clean (101) face of TiO2 in the anatase structure, surface Ti atom (bonded to 5 O, and to F of the adsorbate; 0.8 Å below the adsorbate-free surface's top heavy atom) beside intact adsorbed CHF3, 0.86 nm⁻² coverage by r²SCAN ΔSCF on r²SCAN+rVV10 geometries (remark: its lab check passed, but had no case like this; its calibration, in a metal, may not carry over; less sure for a transition metal in a compound) → core-level Ti 2p3/2 binding energy (from the vacuum level of the adsorbate-free surface, calibrated to one measured line) 463.37 eV
Al3Sc [No. 221], L12 structure, P = 4 GPa held constant, [100] uniaxial tension, other stresses relaxed, stress and strain zeroed at the hydrostatic state by r2SCAN → volume change (at 1% tensile strain) 0.7 %, volume change (at 2.5% tensile strain) 1.7 %, volume change (at 5% tensile strain) 3.4 %, volume change (at 7.5% tensile strain) 5.1 %, volume change (at 10% tensile strain) 6.8 %, volume change (at 12.5% tensile strain) 8.4 %
m-HfO2, nearest-neighbor Lu(Hf)–W(Hf) pair, charge 0, spin 1/2, about C1 symmetry, nucleus: Hf with 7 O at 2.04 to 2.32 Å, 3.41 Å from the atom with the most spin by DD-PBE0 on HSE06 geometries (remark: hardly checked against measurements for such a metal; the isotropic part lacks core polarization) → isotropic ¹⁷⁷Hf hyperfine coupling a 7.07 MHz, axial ¹⁷⁷Hf hyperfine coupling b (A∥ = a + 2b) 0.78 MHz
α-As2Te3, Gd(As) defect, 4i site, CN = 3 (Te), mean d = 2.67 Å by r²SCAN+rVV10 → distance from the Gd atom to its nearest neighbour, Te (charge 0) 3.05 Å, displacement of the Gd atom from the lattice site (charge 0) 0.87 Å
CTa [No. 225], S at a vacancy trap on the Ta sublattice by PBEsol on rescaled r²SCAN geometries (remark: not checked against measurements; the small cell strains the interstitial, raising its energy) → log10 of the vacancies per host atom needed to trap half of the S (100 °C) -69.1, log10 of the vacancies per host atom needed to trap half of the S (400 °C) -38.6, log10 of the vacancies per host atom needed to trap half of the S (800 °C) -24.4
layered hexagonal GaN co-doped with 12.5 cat% Li and 25 cat% Si, held flat, stress-free, Ga30Si12Li6N48 SQS supercell, one configuration by HSE06 on r²SCAN+rVV10 geometries (remark: not checked against measurements) → energy relative to the wurtzite phase 410.4 meV per formula unit
the reaction Cu(hfac)(vtms)(g) + 1/2 CH3CH(CH3)OH(g) → Cu(s) + Hhfac(g) + vtms(g) + 1/2 CH3C(CH3)O(g), Hhfac: hexafluoroacetylacetone (enol), hfac: hexafluoroacetylacetonate, vtms: vinyltrimethylsilane, SiC5H12 by optB88-vdW//rev-vdW-DF2 (remark: this method missed its lab check, putting depositions too far uphill) → electronic reaction energy 0.42 eV, reaction free energy with each gas at 1 bar (200 °C) -0.57 eV, reaction free energy with each gas at 1 bar (300 °C) -0.75 eV, reaction free energy with each gas at 1 bar (400 °C) -0.94 eV
amorphous InGaZnO4 with 6.9 OH per nm², band of the Ga-O stretch of OH bonded to Ga and Ti (one mode per cell) at the reacting site after the step O-H* + TiCl4 → O-TiCl3* + HCl, 1.2 nm² cell by rev-vdW-DF2 (remark: such values missed their lab check in r2SCAN+rVV10; one small patch, and a learned potential made the glass; the product may have lower forms) → harmonic wavenumber 467 cm-1
O_i near the interfaces of the Hf0.5Zr0.5O2/SiO2/Si(001) stack, 0.3 Å into the amorphous Hf0.5Zr0.5O2 from interface 2, the first interface of SiO2 with Hf0.5Zr0.5O2, bonded to 1 Hf + 1 O + 1 Zr at charge 0, bonded to 1 Si + 1 Zr at charge -2 by HSE06 (remark: one site in one model; the defect moves or rebonds away from this site) → net spin moment (charge state -2) 0.00 μB, length of the O atom's shortest bond, to Si (charge state -2) 1.597 Å, intrinsic atomic orbital (IAO) charge of the O atom (charge state -2) -0.90 e
amorphous InGaZnO_x (In/Ga/Zn molar ratio 5/1/6), In atom (bonded to 6 O; 3.16 Å from the defect) at interstitial H (charge +1; as a hydroxyl; nearest metals In at 2.4 Å, Zn at 2.5 Å, In at 2.6 Å, In at 2.7 Å and In at 3.0 Å) by r2SCAN (remark: not checked against measurements; a learned potential made the glass; without the cell's charged background, about 0.2 eV higher per unit of positive charge; with the core hole its sign may differ) → initial-state In 1s binding-energy shift (relative to its element's mean in the defect-free film) -0.41 eV, initial-state In 1s binding-energy shift (relative to the same atom without the defect) 0.09 eV
amorphous form of Ga2O3, Ga atom (bonded to 5 O; to 4 O without the defect; 2.55 Å from the defect) at interstitial H (charge -1; as a hydroxyl; nearest metals Ga at 2.4 Å, Ga at 2.5 Å, Ga at 2.8 Å, Ga at 3.0 Å and Ga at 3.0 Å) by r2SCAN (remark: not checked against measurements; a learned potential made the glass; metals trap two of the electrons; includes a lasting rearrangement of the glass; without the cell's charged background, about 0.2 eV higher per unit of positive charge; with the core hole its sign may differ) → initial-state Ga 1s binding-energy shift (relative to its element's mean in the defect-free film) -0.06 eV, initial-state Ga 1s binding-energy shift (relative to the same atom without the defect) -0.22 eV
face-centered cubic Pt, Pt-vacancy-assisted migration of Pt-site Ag, path: the lowest for long-range travel by PBEsol (remark: a rival form or path lies close; this method missed its lab check) → migration volume (positive if pressure raises the barrier) 2.4 Å³, slope of the migration barrier with tensile biaxial strain in the (111) plane (minimum over orientations) -60 meV/%, slope of the migration barrier with tensile biaxial strain in the (111) plane (maximum over orientations) -8 meV/%, slope of the migration barrier with tensile strain under uniaxial stress along [100] (minimum over orientations) -102 meV/%, slope of the migration barrier with tensile strain under uniaxial stress along [100] (maximum over orientations) 53 meV/%
thermal ABC-type ALD of Mo5Si3 (A = MoO2Cl2, B = SiCl4, C = H2) on Si-terminated Mo5Si3(110), doses: 10 Pa for 2 s then 100 Pa for 10 s then 100 Pa for 10 s, with 5 s purges by a mean-field microkinetic model on rev-vdW-DF2 (worse than guessing on published processes) (remark: this model missed its lab check; saturation is unsure, as dense layers rebuild the surface; no growth of Mo5Si3, with solid SiO2 favoured; that may be false, as this functional puts deposition too far uphill) → net Mo growth per cycle (400 °C) 0.00 atoms/nm², net Si growth per cycle (400 °C) 0.00 atoms/nm²
beta-N4Si3 [No. 176], nearest-neighbor Al(Si)–Mg(Si) pair, lowest-energy configuration for each charge state by HSE06 (remark: the supercell may bias an open shell's anisotropy; not checked against measurements) → lowest principal value of the elastic dipole (positive if it expands the crystal) (charge 0) 8.9 eV, middle principal value of the elastic dipole (positive if it expands the crystal) (charge 0) 13.7 eV, highest principal value of the elastic dipole (positive if it expands the crystal) (charge 0) 29.5 eV
oxidation reaction of Ge(SiH3)2(OH)-SiH3 (cluster representation of SiGe) at its Ge–Si bond with the aqueous H2O2/F⁻ system, 1 mol dm⁻³ preassociated etchant, 3 further water molecules treated explicitly, oxidation in more than one elementary step by ωB97M-V/C-PCM//B3LYP-D4 (remark: this method missed its lab check; ωB97M-V's barriers for Ge and SiGe are far above those from measured etch rates) → Gibbs energy barrier at 25 °C (largest rise from the reactants or any minimum reached first) 58.2 kJ/mol, log10 of the Eyring rate per bond in s⁻¹ (25 °C, 1 mol/L of preassociated etchant) 2.6
ordered Ge0.25Si0.75 [No. 115], Pt(i) defect, ordered alloy by DD-RSH-CAM → distance from the Pt atom to its nearest neighbour, Si (charge 0) 2.35 Å
Co_Hf point defect in suspended monolayer 1T-HfSe2 by r²SCAN+rVV10+SOC (remark: such values missed their lab check) → transition level above valence band (-1/-2) 0.85 eV, transition level below conduction band (-1/-2) -0.07 eV, transition level relative to the vacuum level (-1/-2) -4.87 eV
wurtzite OZn [No. 186], Ru(Zn) defect, total magnetic moment 1 μB for q = +3 and 0 μB for q = +2 by r²SCAN + one-dimensional multiphonon theory with HSE06 coupling (remark: one charge would lose its carrier to a band; from an extrapolated curve; other routes probably dominate; such values missed their lab check badly, and real capture can be far faster) → direct multiphonon capture cross-section at 300 K (electron capture at charge +3) 4.9e-18 cm²
reaction RuO(cymene)* → RuO* + cymene* on Ru(10-11), cymene: p-cymene by harmonic transition-state theory on r²SCAN+rVV10//rev-vdW-DF2 (remark: the same calculation in rev-vdW-DF2 missed its lab check on barriers; an adsorbate's ring lies on the surface, and has nearly left its metal; the barrier may be far too high, as the path may not begin at the reactant's lowest pose) → log10 of the forward rate constant in s⁻¹ (200 °C) 4.1, log10 of the forward rate constant in s⁻¹ (300 °C) 5.7, log10 of the forward rate constant in s⁻¹ (400 °C) 6.8
NTi2 [No. 136], B at a vacancy trap on the Ti sublattice, B coordinated by 1 N by PBEsol on rescaled r²SCAN geometries (remark: not checked against measurements) → binding energy of interstitial B to the vacancy (positive if they attract, without zero-point energy) 0.40 eV, binding energy of interstitial B to the vacancy (positive if they attract, with zero-point energy from r2SCAN) 0.42 eV
interstitial H near the interface of Al2O3 on 4H-SiC(0001), 2.4 Å into the amorphous Al2O3 from interface 2, the C face, (000-1), of 4H-SiC against Al2O3, bonded to 1 O at charge +1, bonded to 2 Al at charge -1 by HSE06 (remark: one site in one model; one charge is only metastable; the H stays a proton, with its electrons on the stack's own atoms; its depth differs with its charge; this method missed its lab check) → transition level above valence band of 4H-SiC (+1/0) 3.89 eV, transition level below conduction band of 4H-SiC (+1/0) -0.76 eV, transition level above valence band of amorphous Al2O3 (+1/0) 6.12 eV, transition level below conduction band of amorphous Al2O3 (+1/0) -0.68 eV, transition level above valence band of 4H-SiC (0/-1) -0.32 eV, transition level below conduction band of 4H-SiC (0/-1) 3.46 eV
a-Si2N2O slab carrying 1.7 NH2, 3.4 OH and 3.4 NH per nm² of surface, etch step (*NH)2(*O)Si(OH) + HCl(g) → (*NH)2(*O)SiCl + H2O(g) (HCl replacing OH), central Si with r(Si–O) = 1.62, 1.66 Å and r(Si–N) = 1.70, 1.73 Å before reaction, scissile bond 1.62 Å, A_cell = 1.18 nm² by RPBE//r²SCAN+rVV10 (remark: r2SCAN+rVV10 missed its lab check on barriers; a proton is already shared or passed in the adsorbed state; its edge-sharing tetrahedra may be unusually reactive; one patch of a glass that a learned potential made; one site of one small amorphous model; the surface is metastable, as it has a lower form) → activation barrier (from the adsorbed state) 1.68 eV
hydroxylated hexagonal La2O3(0001) (10.0 OH/nm²), surface O atom (bonded to H and 2 La; donating an H bond to O; 0.1 Å above the adsorbate-free surface's top heavy atom) beside the adsorbed product of the step O-Zr(NEtMe)3* + H2O → O-Zr(NEtMe)2(OH)* + HNEtMe (earlier: Zr(NEtMe)4 binds at O-H and loses NEtMe as HNEtMe), 0.83 nm⁻² coverage by HSE06 ΔSCF on r²SCAN+rVV10 geometries (remark: its lab check passed, but had no case like this; one of several forms of this termination; the surface is metastable, as it has a lower form; the substrate's O line converged slowly; the product may have lower forms; a little less sure, as it converged slowly) → core-level O 1s binding-energy shift (relative to the substrate's own line) 1.43 eV
WS2 [P63/mmc], 2H polytype, in shear on (10-10) along [-12-10], other stresses relaxed by HSE06 on r²SCAN+rVV10 geometries (remark: the same calculation in r2SCAN+rVV10 missed its lab check; in r2SCAN+rVV10 an instability sets in before the peak) → ideal shear strength (estimated at r2SCAN+rVV10's peak strain) 14.0 GPa
w-AlN, nearest-neighbor C(N)–O(N) pair, charge +1, spin 1/2, about C1 symmetry, nucleus: Al with 3 N at 1.86 to 1.89 Å and 1 C at 2.04 Å, 2.04 Å from the atom with the most spin by HSE06 (remark: the isotropic part lacks core polarization) → principal ²⁷Al hyperfine value (smallest in size) 31.0 MHz, principal ²⁷Al hyperfine value (middle in size) 31.4 MHz, principal ²⁷Al hyperfine value (largest in size) 87.2 MHz
AlRh [No. 221], In(Al) defect by r2SCAN → Bader charge of In 0.68 e, magnetic moment of In 0 μB, relaxation volume 7.2 Å³, shortest In-Rh distance 2.65 Å, shortest In-Al distance 3.00 Å
amorphous InGaZnO_x (In/Ga/Zn molar ratio 1/4/1), O atom (of a hydroxyl; neighbours Ga at 1.94 Å (which has 5 O), In at 2.09 Å (5 O); H at 0.987 Å; 0.99 Å from the defect) at interstitial H (charge +1; as a hydroxyl; nearest metals Ga at 2.4 Å, Ga at 2.6 Å, In at 2.6 Å, Ga at 2.8 Å and Ga at 2.9 Å), broadening width 1 eV, energies corrected to reproduce the experimental peak in ZnO by LAK with a full core hole on r²SCAN geometries (remark: such values missed their lab check; a learned potential made the glass; includes a lasting rearrangement of the glass) → onset of the O K-edge absorption (where the cross-section reaches 0.25 Mb) 533.09 eV, centroid of the O K-edge absorption (over 528 to 548 eV) 539.81 eV, peak energy of the O K-edge absorption (1st of 4 peaks) 534.6 eV, peak energy of the O K-edge absorption (2nd of 4 peaks) 537.1 eV, peak energy of the O K-edge absorption (3rd of 4 peaks) 538.8 eV, peak energy of the O K-edge absorption (4th of 4 peaks) 541.6 eV
near-interfacial C DB (three back bonds to Si) with added O in a stack of SiO2 on {0001}-oriented 4H-SiC, 4H-SiC(000-1) C-face/SiO2, interface no. 2, 1.0 Å on the semiconductor side by TASK (remark: one site in one model; a lower structure may be missing; the passivant also bonds to other atoms; the same calculation in HSE06 missed its lab check) → transition level above valence band of 4H-SiC (0/-1) 1.37 eV
CF3CHCHC(CF3)O on the (101) face of Al/Cu-terminated θ-CuAl2 by RPBE//rev-vdW-DF2 (remark: the same calculation in rev-vdW-DF2 missed its lab check; the surface itself rearranges) → adsorption energy (negative if bound) -1.03 eV, formation energy (against H2O(g), CH4(g), HF(g) and H2(g)) 9.90 eV
the aqueous oxidation of the Si-Si bond of SiF3-Si(SiH3)2GeH3 (a cluster model of SiGe) by peracetic acid, 3 further explicit waters, etchant at 1 mol/L, multistep oxidation by PBE0-D3(BJ)/SMD//B3LYP-D4 (remark: this method missed its lab check; the change with temperature is unreliable) → log10 of the Eyring rate per bond in s⁻¹ (80 °C, 1 mol/L of etchant) 6.0
reaction Ir(MeCp)(cod)* + O* → Ir(MeCp)* + cyclo[CH(O)CH2CH2CHCHCH2CH2CH]* on Ir(111) precovered with 5.0 O per nm², 1.61 nm² cell, cod: 1,5-cyclooctadiene by RPBE//rev-vdW-DF2 (remark: DFT didn't follow the whole path) → activation barrier from the separately adsorbed reactants 2.24 eV
BiSbTe3 [No. 10], W(i) defect, alloy with ordered site occupancies, growth conditions best suited to forming the defect, μ_W − μ_W(elemental) = 0 eV by r²SCAN+rVV10 with HSE06 band edges (remark: an unsure finite-size correction; a lower state may be missing; not checked against measurements) → formation energy with Fermi level in mid gap 2.90 eV